Calculations on an ordered alloy with yttrium at a site fraction x = 1/2 on the aluminum sublattice of AlN [No. 186] (WZ structure, P3m1 AlYN₂ cell, charge state q = 0, Y substituted on whole (0001) planes) with DFT-r2SCAN yield an average cell edge a reduced to the host unit cell of 3.465 angstrom, an average lattice parameter c referred to the host unit cell of 5.481 angstrom and a solute-induced change in volume ΔV per atom of yttrium, referenced to the pure matrix of 15.5 Å3.
With DFT-PBEsol, we obtain for an ordered alloy with gallium at a site fraction x = 1/16 on the silicon sublattice of Si [No. 227] (Si₁₅Ga (F4̄3m), uncharged cell) an average cell edge a reduced to the host unit cell of 5.451 angstrom.